Task: estimate the r2SCAN+D3(BJ) result for C11H17NO3 in P1 (+0.75% uniaxial strain along [001]) (remark: doubtful).
Answer: direction-averaged hole mass mh (harmonic mean) 4.514 m0

Task: estimate the PBEsol result for Mg3Al2P4 in C2/c (pressure: 6 GPa).
Answer: direction-averaged hole mass mh (harmonic mean) 0.434 m0

Task: estimate the LMBJ result for MgO in Pm-3m (at 8 GPa).
Answer: direction-averaged hole mass mh (harmonic mean) 1.201 m0

Q: What does r2SCAN+D3(BJ) give for gamma-selenious anhydride (biaxially strained by -1% in the (001) plane)?
A: The direction-averaged hole mass mh (harmonic mean) is 2.513 m0, the ΔE vs. the undeformed cell is 1.083 meV per atom and the mean in-plane stress (negative in compression) is -0.981 GPa.

Task: estimate the HLE17 result for C2H6Hg in P21/c (at 1 GPa) (remark: doubtful).
Answer: direction-averaged hole mass mh (harmonic mean) 2.327 m0

Q: What does r2SCAN+rVV10 give for C5H8Se3 in C2/c (on the lattice of C5H8Te3)?
A: The direction-averaged hole mass mh (harmonic mean) is 2.798 m0.

Task: estimate the vdW-DF-C09 result for Ag2ZnSiTe4 in I-4.
Answer: direction-averaged hole mass mh (harmonic mean) 0.165 m0, Hill-averaged shear modulus GH 13.42 GPa, modulus of elasticity (Hill average) 37.23 GPa, elastic stiffness coefficient c11 69.19 GPa and elastic stiffness coefficient c12 49.21 GPa

Q: What does GLLB-SC give for SiGeO4 in I-4 (remark: doubtful)?
A: The direction-averaged hole mass mh (harmonic mean) is 5.792 m0.

Q: What does r2SCAN give for Cs3NbO8 in I-42m (remark: doubtful: two programs disagree under PBEsol)?
A: The direction-averaged hole mass mh (harmonic mean) is 5.311 m0.

Q: What does r2SCAN+rVV10 give for BaSrTl4Te4 in P2/m?
A: The direction-averaged hole mass mh (harmonic mean) is 0.303 m0.

Q: What does rMS-RPBEl give for AsSeF in P21?
A: The direction-averaged hole mass mh (harmonic mean) is 0.850 m0.

Q: What does r2SCAN give for BaPdS2 in Cmcm (biaxially strained by -3% in the (001) plane) (remark: doubtful)?
A: The direction-averaged hole mass mh (harmonic mean) is 1.283 m0.

Q: What does rVV10 give for C4H12CuN2O4 in P2_1/c (remark: doubtful)?
A: The direction-averaged hole mass mh (harmonic mean) is 5.497 m0.

Q: What does r2SCAN give for Ga3Al5PAs7 in R3m (at 3 GPa)?
A: The direction-averaged hole mass mh (harmonic mean) is 0.269 m0.

Task: estimate the rVV10 result for C2H7N3S2 in P-1 (remark: doubtful: two programs disagree under rVV10).
Answer: direction-averaged hole mass mh (harmonic mean) 3.831 m0

Q: What does PBEsol give for silicon(IV) oxide (SiO2) in P1 (under uniaxial strain of -1% in the [100] direction) (remark: doubtful: it relaxed to a cell whose proportions differ from the given one's by over 8%)?
A: The direction-averaged hole mass mh (harmonic mean) is 4.725 m0, the ΔE vs. the undeformed cell is 0.585 meV per atom and the uniaxial stress (+ tensile, − compressive) is -1.022 GPa.

Q: What does rVV10 give for C8H7BrO2 in P-1 (pressure: 4 GPa) (remark: doubtful: two programs disagree under rVV10)?
A: The direction-averaged hole mass mh (harmonic mean) is 2.030 m0.

Q: What does PBEsol give for orthorhombic barium silicide (biaxially strained by +1.2% in the (100) plane)?
A: The direction-averaged hole mass mh (harmonic mean) is 0.465 m0, the ΔE vs. the undeformed cell is 1.676 meV per atom and the mean in-plane stress (negative in compression) is 0.803 GPa.

Q: What does WC give for SrLiSb in P6_3/mmc?
A: The direction-averaged hole mass mh (harmonic mean) is 0.174 m0, the Hill-averaged shear modulus GH is 30.69 GPa, the modulus of elasticity (Hill average) is 72.03 GPa, the elastic stiffness coefficient c11 is 86.99 GPa and the elastic stiffness coefficient c12 is 15.26 GPa.

Task: estimate the optB88-vdW result for Cu2GaAlO4 in P-3m1 (biaxially strained by +1.6% in the (0001) plane) (remark: doubtful).
Answer: direction-averaged hole mass mh (harmonic mean) 3.989 m0

Q: What does vdW-DF-cx give for elemental fluorine (F) in I4/m (remark: doubtful)?
A: The direction-averaged hole mass mh (harmonic mean) is 6.438 m0.

Task: estimate the r2SCAN+D3(BJ)-ATM result for C7H8Cl2O4 in C2 (at 4 GPa) (remark: doubtful).
Answer: direction-averaged hole mass mh (harmonic mean) 8.800 m0

Task: estimate the LAK result for YGaBr6 in Fm-3m (remark: doubtful).
Answer: direction-averaged hole mass mh (harmonic mean) 1.255 m0

Task: estimate the optPBE-vdW result for MgAl2PbO6 in R3.
Answer: direction-averaged hole mass mh (harmonic mean) 1.767 m0, Hill-averaged shear modulus GH 94.67 GPa, modulus of elasticity (Hill average) 238.2 GPa, elastic stiffness coefficient c11 332.6 GPa and elastic stiffness coefficient c12 126.8 GPa

Task: estimate the PBEsol result for In3ScO6 in R-3 (remark: doubtful).
Answer: direction-averaged hole mass mh (harmonic mean) 2.102 m0

Task: estimate the PBEsol result for Cu2ZnTiSe4 in I-42m.
Answer: direction-averaged hole mass mh (harmonic mean) 1.710 m0

Q: What does r2SCAN give for chalcopyrite copper aluminium disulphide (shear strain of +4.5% between the [100] and [001] directions)?
A: The direction-averaged hole mass mh (harmonic mean) is 0.889 m0, the ΔE vs. the undeformed cell is 6.145 meV per atom and the shear stress component is 2.387 GPa.
When unstrained CuAlS2 (I-42d) is measured, the hole mass is 1.1 m_e (single crystal, heavy holes, topmost valence band V1, from exciton translation mass 1.0-1.3, exciton reflectivity analysis).

Q: What does LDA give for ZrSn2S6 in R-3 (remark: doubtful: the gap is so narrow that the bands may be inverted)?
A: The direction-averaged hole mass mh (harmonic mean) is 0.630 m0.

Q: What does GFN1-xTB (tight binding) give for WSSe in P3m1 (+1.5% equibiaxial strain in (0001), other strain components zero) (remark: doubtful: it relaxed to a cell whose proportions differ from the given one's by over 8%)?
A: The direction-averaged hole mass mh (harmonic mean) is 0.748 m0, the ΔE vs. the undeformed cell is 5.562 meV per atom and the mean in-plane stress (negative in compression) is 3.241 GPa.

Task: estimate the PBEsol result for cesium tetrafluoroarsenite (CsAsF4) in C2 (remark: doubtful).
Answer: direction-averaged hole mass mh (harmonic mean) 5.757 m0

Q: What does r2SCAN+D4 give for NiAs-type BaO in P63/mmc (remark: doubtful)?
A: The direction-averaged hole mass mh (harmonic mean) is 0.877 m0.

Task: estimate the r2SCAN+D3(BJ) result for α-krypton(II) fluoride (pressure: 1 GPa) (remark: doubtful).
Answer: direction-averaged hole mass mh (harmonic mean) 2.967 m0